Simulation summary

DD-PBE0 on HSE06 geometries gives Hf on C's site in C (Fd-3m) (charge -1, spin 1/2, about D2d symmetry, nucleus: C with 4 C at 1.49 to 1.57 Å, 2.6 Å from the atom with the most spin, mean of 8 alike) an isotropic HFCC for ¹³C of 61.1 MHz, a ¹³C anisotropic hyperfine parameter b (A∥ = a + 2b) of 0.84 MHz and an atomic spin population (Voronoi partitioning) of 0.017 electrons.

DD-PBE0 on HSE06 geometries predicts that C on Si's site next to N on C's site in 4H-SiC (P63mc) (4H polytype, charge 0, spin 1/2, on the hexagonal site of C and the quasi-cubic site of Si, about Cs symmetry, nucleus: C with 4 Si at 1.88 to 1.90 Å, 4.41 Å from the atom with the most spin) has an isotropic HFCC for ¹³C of 18.0 MHz, a ¹³C anisotropic hyperfine parameter b (A∥ = a + 2b) of 1.79 MHz and an atomic spin population (Voronoi partitioning) of 0.018 electrons.